triclinic ZnCdSi2SbP3 (P1), under an applied pressure of 2 GPa by DFT-PBEsol (remark: without LO-TO splitting) => highest Γ-point phonon frequency 484 cm^-1
cubic ZnK2MgF6 (Fm-3m) by DFT-PBEsol (remark: doubtful) => hole eff. mass (directional harmonic avg.) 4.590 m₀
dolomite-type MgSrC2O6, (0001)-plane biaxial strain: +2%, cell clamped out of plane by DFT-r2SCAN => lowest optical phonon frequency at Γ (imaginary shown as negative) 94.35 cm^-1, one-third of the trace of the high-frequency dielectric tensor 2.586, isotropically averaged refractive index n(λ → ∞) 1.608, optical anisotropy Δn (ne − no) -0.170
PrRhSi (P4/nmm) by PET-OMat-S (machine-learned potential) => B0 55 GPa
CsRbCa2P2 (P4mm) by DFT-PBEsol => volume per atom 33 Å³/atom
tetragonal Ga4Ni2Y (I4/mmm) by DFT-PBEsol => elastic stiffness c33 198.2 GPa, elastic stiffness c44 26.44 GPa, Hill-averaged Poisson ratio 0.356, isotropic aggregate VP 4.614 km s⁻¹, transverse sound velocity vt of the polycrystalline aggregate 2.182 km s⁻¹, θD^el 296.9 K
Cs2TaOBr5 (I4mm) by DFT-r2SCAN => density 4.557 g/cm^3, average nearest-neighbour interatomic distance 2.675 Å, a-axis length 7.483 Å, unit cell dimension c 11.22 Å, average Br nearest-neighbor distance 2.624 Å
orthorhombic GaTiSi (Cmcm) by HSE12 => volume per atom 15 Å³/atom
GeHfO4 (Cmmm) by DFT-r2SCAN => formation enthalpy -2.7 eV/atom
orthorhombic TiZr3N4O2 (Amm2) by DFT-r2SCAN => volume per atom 17 Å³/atom
cubic AlCuIrZr (F-43m) by SevenNet-l3i5 (machine-learned potential) => lowest optical phonon frequency at Γ (imaginary shown as negative) 67.19 cm^-1
monoclinic PbCu2O2 (C2/c) by PET-MAD-S 1.6 (machine-learned potential) => lowest optical phonon frequency at Γ (imaginary shown as negative) 32.21 cm^-1, direction-averaged lattice contribution to the thermal conductivity at 300 K 2.923 W/(m K), κl,avg (300 K, no isotope scattering) 2.939 W/(m K)
hexagonal V2WC2Si (P63/mmc) by DFT (LDA) => volume per atom 11 Å³/atom
rhombohedral PtPd3Sc2 (R-3m) by DFT-HSE06 => formation enthalpy -0.9 eV/atom
orthorhombic Mo5Si (Cmmm) by DFT-HSE06 => theoretical bandgap energy 0.0 eV
hexagonal LaN (P63/mmc) by optB88-vdW => average DOS within approximately ±0.2 eV of the Fermi level 0.068 states/eV per atom, energy relative to wurtzite 197.5 meV per atom